formula & method & result \\
\hline
cubic ScPt3(111)/trigonal AlAsO4(0001) stack & r2SCAN+rVV10 & minimum atom–atom distance between film and substrate 1.99 Å; interface dipole 0.0908 eV \\
Pnma HfSi(001) on P21/m Zn3Mo2O9(001) & r2SCAN+rVV10 & minimum atom–atom distance between film and substrate 2.03 Å; interface dipole -0.601 eV \\
cubic Al(110)/orthorhombic Si2N2O(110) stack, coincidence cell 2 & r2SCAN+rVV10 & minimum atom–atom distance between film and substrate 1.85 Å; interface dipole -0.427 eV \\
hexagonal WS2(0001)/cubic Si(100) stack & r2SCAN+rVV10 & minimum atom–atom distance between film and substrate 2.41 Å; interface dipole -0.116 eV \\
Fm-3m Au(100) on Imma SiB3(010) & r2SCAN+rVV10 & minimum atom–atom distance between film and substrate 2.11 Å; interface dipole -0.482 eV \\
cubic Ag(110)/orthorhombic YAlO3(100) stack & r2SCAN+rVV10 & minimum atom–atom distance between film and substrate 2.23 Å; interface dipole 0.326 eV \\
Im-3m Fe(110) on P21/c LaTaO4(100) & r2SCAN+rVV10 & minimum atom–atom distance between film and substrate 1.97 Å; interface dipole 2.83 eV \\
orthorhombic TiSi(210)/orthorhombic ScAlN2(010) [wurtzite (10-10)] stack & r2SCAN+rVV10 & minimum atom–atom distance between film and substrate 1.84 Å; interface dipole 2.23 eV \\
tetragonal ZrO2(100)/hexagonal CrSi2(10-10) stack & r2SCAN+rVV10 & minimum atom–atom distance between film and substrate 1.73 Å \\
P63/mmc Ti3Al(10-10) on Fm-3m HoN(100) & r2SCAN+rVV10 & minimum atom–atom distance between film and substrate 1.95 Å; interface dipole 0.800 eV \\
cubic Li(110)/monoclinic AlGa3N4(010) [wurtzite (11-20)] stack & r2SCAN+rVV10 & minimum atom–atom distance between film and substrate 1.88 Å; interface dipole -0.982 eV \\
tetragonal TiAl(110)/tetragonal CdAs2(100) stack, coincidence cell 3 & r2SCAN+rVV10 & minimum atom–atom distance between film and substrate 2.47 Å; interface dipole 0.453 eV \\
C2/m Ni3Sn4(100) on I41/a SrWO4(001) & r2SCAN+rVV10 & minimum atom–atom distance between film and substrate 1.90 Å; interface dipole 0.548 eV \\
P63/mmc Ti2AlN(0001) on I-42d AgGaTe2(101) & r2SCAN+rVV10 & minimum atom–atom distance between film and substrate 2.58 Å; interface dipole -0.345 eV \\
cubic TmAu(111)/orthorhombic GeS(100) stack & r2SCAN+rVV10 & minimum atom–atom distance between film and substrate 2.53 Å; interface dipole -1.54 eV \\
cubic Au(110)/orthorhombic MgB7(010) stack, coincidence cell 2 & r2SCAN+rVV10 & minimum atom–atom distance between film and substrate 2.15 Å; interface dipole 1.02 eV \\